Formula	Case	Method	Remark	Shift of the onset of the O K-edge absorption (relative to the same atom without the defect) [eV]	Shift of the centroid of the O K-edge absorption (relative to the same atom without the defect) [eV]
a-InGaZnO4 obtained at a quenching rate of 270 K ps⁻¹	O atom (of a hydroxyl; neighbours Ga at 1.85 Å (which has 4 O), In at 2.21 Å (5 O); H at 0.967 Å; 0.97 Å from the defect) at interstitial H (charge +1; as a hydroxyl; nearest metals Ga at 2.5 Å, In at 2.7 Å, Zn at 3.0 Å, In at 3.2 Å and Ga at 3.6 Å)	r2SCAN with half a core hole	such values missed their lab check; a learned potential made the glass	2.87	1.59